First-principles data

[HSE06, as a correction to r2SCAN] BaSm2W4O16 (0 0 1) (space group C2/c, #15) (remark: 4f levels left out): electron affinity by HSE06 = 1.64 eV, ionisation energy by HSE06 at the most stable face = 7.14 eV
[HSE06, as a correction to r2SCAN] Ba2OBr2 (0 1 0) (space group Ibam, #72): electron affinity by HSE06 = 1.39 eV, ionisation energy by HSE06 at the most stable face = 6.01 eV
[HSE06, as a correction to r2SCAN] orthorhombic LaScO3 (1 0 0): electron affinity by HSE06 = 1.01 eV, ionisation energy by HSE06 = 6.89 eV
[HSE06, as a correction to r2SCAN] GdVO4 (space group I41/a), (001) surface: electron affinity by HSE06 = 3.76 eV, ionisation energy by HSE06 = 8.23 eV
[HSE06, as a correction to r2SCAN] CaZrN2 (10-14) (space group R-3m, #166): electron affinity by HSE06 = 2.42 eV, ionisation energy by HSE06 at the most stable face = 3.83 eV
[HSE06, as a correction to r2SCAN] PbTiO3 (0 2 1) (space group Pbam, #55) (remark: about 0.3 eV less on a face of like energy; the crystal distorts in a learned potential): electron affinity by HSE06 = 3.97 eV, ionisation energy by HSE06 = 6.67 eV [expt.: PbTiO3 (P4mm): ionisation energy = 6.9 eV (valence band maximum relative to vacuum)]
[HSE06, as a correction to r2SCAN] pyrochlore La2Hf2O7 (1 1 0): electron affinity by HSE06 = 0.72 eV, ionisation energy by HSE06 = 6.67 eV
[HSE06, as a correction to r2SCAN] α-ZnP2O6 (1 1 0) (remark: about 2.3 eV more on a face of like energy): electron affinity by HSE06 = 2.16 eV, ionisation energy by HSE06 at the most stable face = 9.19 eV
[HSE06, as a correction to r2SCAN] Mg2TiO4 (0 0 1) (space group P4_122, #91): electron affinity by HSE06 = 1.89 eV, ionisation energy by HSE06 = 7.20 eV
[HSE06, as a correction to r2SCAN] cubic double perovskite Sr2AlNbO6 (1 0 0) (remark: from the mean of two faces 2.1 eV apart; about 1.5 eV more on a face of like energy): electron affinity by HSE06 = 1.29 eV, ionisation energy by HSE06 at the most stable face = 5.91 eV
[HSE06, as a correction to r2SCAN] ilmenite-type ZnTiO3 (0001) (space group R-3, #148): electron affinity by HSE06 = 2.55 eV, ionisation energy by HSE06 = 7.33 eV
[HSE06, as a correction to r2SCAN] trirutile ZnTa2O6 (1 1 0): electron affinity by HSE06 = 3.91 eV, ionisation energy by HSE06 = 8.41 eV
[HSE06, as a correction to r2SCAN+U] NiGe(BO3)2 (10-14) (space group R-3, #148): electron affinity by HSE06 = 3.37 eV, ionisation energy by HSE06 = 9.09 eV
[HSE06, as a correction to r2SCAN] In6WO12 (0001) (space group R-3, #148): electron affinity by HSE06 = 4.33 eV, ionisation energy by HSE06 = 8.04 eV
[HSE06, as a correction to r2SCAN] Y5Ru2O12 (space group C2/m), (11-2) surface: electron affinity by HSE06 = 4.12 eV, ionisation energy by HSE06 = 6.37 eV
[HSE06, as a correction to r2SCAN] hafnon (HfSiO4), (1 0 0) slab: electron affinity by HSE06 = 1.89 eV, ionisation energy by HSE06 = 9.13 eV
[HSE06, as a correction to r2SCAN] BaSrCaWO6 (space group Cm), (010) surface: electron affinity by HSE06 = 2.13 eV, ionisation energy by HSE06 at the most stable face = 6.69 eV
[HSE06, as a correction to r2SCAN] PrLuO3 perovskite (1 0 0) (remark: about 0.3 eV more on a face of like energy; 4f levels left out): electron affinity by HSE06 = 0.41 eV, ionisation energy by HSE06 = 6.58 eV
[HSE06, as a correction to r2SCAN] wolframite InTaO4 (0 1 0): electron affinity by HSE06 = 2.68 eV, ionisation energy by HSE06 = 7.99 eV
[HSE06, as a correction to r2SCAN] SrCu2O2 (1 0 0) (space group I4_1/amd, #141): electron affinity by HSE06 = 1.22 eV, ionisation energy by HSE06 at the most stable face = 4.45 eV
[HSE06, as a correction to r2SCAN+U] scheelite-type CaWO4 (0 0 1): electron affinity by HSE06 = 2.99 eV, ionisation energy by HSE06 = 8.68 eV
[HSE06, as a correction to r2SCAN] wolframite-type ScTaO4 (0 1 0): electron affinity by HSE06 = 2.29 eV, ionisation energy by HSE06 = 8.11 eV
[HSE06, as a correction to r2SCAN] Cd(IO3)F (1 1 0) (space group P2_12_12_1, #19): electron affinity by HSE06 = 2.67 eV, ionisation energy by HSE06 = 8.10 eV
[HSE06, as a correction to r2SCAN] Ba2ZnTeO6 (space group Fm-3m), (111) surface: electron affinity by HSE06 = 2.99 eV, ionisation energy by HSE06 = 5.74 eV